First-principles data

SiGe(001) contacted by Ti2AlN; r2SCAN with HSE06 band edges (remark: this method failed its lab check); electron barrier 0.61 eV; hole barrier 0.43 eV
Au(111)/NaF(001); r2SCAN+rVV10 with HSE06 band edges; electron barrier 5.02 eV
Ga(010)/Sc2Si2O7(110); r2SCAN+rVV10 with HSE06 band edges; electron barrier 1.97 eV
Ag(111)/Sb2O3(100); r2SCAN+rVV10 with HSE06 band edges; electron barrier 1.05 eV
Pt(001) on KCl(001) (rock salt structure); r2SCAN+rVV10 with HSE06 band edges; electron barrier 3.53 eV
GaAs(001) contacted by Sb; r2SCAN with HSE06 band edges (remark: this method failed a lab check: a barrier's change between two contacts on one III–V crystal; this method failed a lab check: a barrier's change between two nitrides or other such compounds on Si or Ge); electron barrier 0.73 eV; hole barrier 0.50 eV [expt.: Sb on GaAs: Schottky barrier for electrons = 0.86 eV (300 K, n-type, highest reported value), Schottky barrier for holes = 0.47 eV (p-type, 1.2 ML Ga interlayer)]
Er3Si5 on InP(110); r2SCAN with HSE06 band edges (remark: this method failed a lab check: a barrier's change between two contacts on one III–V crystal; this method failed a lab check: a barrier's change between two nitrides or other such compounds on Si or Ge; 4f levels left out); electron barrier 0.42 eV; hole barrier 0.92 eV
LaZn(100) on top of SnF3(100); r2SCAN+rVV10 with HSE06 band edges (remark: this method failed a lab check: a barrier's change between two metals on one substrate); electron barrier 0.30 eV; hole barrier 3.67 eV
MnPt(110) on top of CaF2(110); r2SCAN+rVV10 with HSE06 band edges (remark: this method failed a lab check: a barrier's change between two metals on one substrate); electron barrier 3.18 eV; hole barrier 6.31 eV
cubic TaN(100) on top of HgCdTe2(001) [zincblende (100)]; r2SCAN+rVV10 with HSE06 band edges (remark: this method failed a lab check: a barrier's change between two metals on one substrate); electron barrier -0.45 eV; hole barrier 0.88 eV
BeTe(001) contacted by Ga; r2SCAN with HSE06 band edges (remark: this method failed a lab check: a barrier's change between two contacts on one III–V crystal; this method failed a lab check: a barrier's change between two nitrides or other such compounds on Si or Ge); electron barrier 1.64 eV; hole barrier 0.77 eV
WB(001) on top of MgSe2(100); r2SCAN+rVV10 with HSE06 band edges (remark: this method failed a lab check: a barrier's change between two metals on one substrate); electron barrier 1.75 eV; hole barrier 0.91 eV
Si(110) contacted by ScRu; r2SCAN with HSE06 band edges (remark: this method failed its lab check); electron barrier 0.25 eV; hole barrier 0.87 eV
AlN(10-10) contacted by PdIn; r2SCAN with HSE06 band edges (remark: this method failed its lab check); electron barrier 3.02 eV; hole barrier 2.59 eV
SiGe(001) contacted by Be4B; r2SCAN with HSE06 band edges (remark: this method failed its lab check); electron barrier 0.89 eV; hole barrier 0.15 eV
Ti(0001) on SrO(110) (rock salt structure); r2SCAN+rVV10 with HSE06 band edges; electron barrier 0.62 eV
Zr2Ni(110) on top of TiS2(0001); r2SCAN+rVV10 with HSE06 band edges (remark: this method failed a lab check: a barrier's change between two metals on one substrate); electron barrier 0.23 eV; hole barrier 0.38 eV
CoSi2(111) on top of SnSe(100) (Pnma); r2SCAN+rVV10 with HSE06 band edges (remark: this method failed a lab check: a barrier's change between two metals on one substrate); electron barrier 0.66 eV; hole barrier 0.32 eV
Ta4AlC3(0001) on top of LaOS(110); r2SCAN+rVV10 with HSE06 band edges (remark: this method failed a lab check: a barrier's change between two metals on one substrate); electron barrier 2.54 eV; hole barrier -0.02 eV
Zr(0001)/Mg-terminated KMgF3(001); r2SCAN+rVV10 with HSE06 band edges; electron barrier 3.27 eV
Si(001) contacted by LaSi, with segregated Sn; r2SCAN with HSE06 band edges (remark: this method failed its lab check); electron barrier 0.24 eV; hole barrier 0.88 eV
a-MgSiO3 deposited on GaN; r2SCAN with hybrid band edges (remark: a learned potential made the glass; this method failed a lab check: barrier for electrons); electron barrier 2.912 eV
In(101) on HfO2(210) (polar orthorhombic hafnia structure); r2SCAN+rVV10 with HSE06 band edges; electron barrier 2.12 eV
Nb2B3(010) on top of Cu2O(111); r2SCAN+rVV10 with HSE06 band edges (remark: this method failed a lab check: a barrier's change between two metals on one substrate); electron barrier 0.89 eV; hole barrier 1.06 eV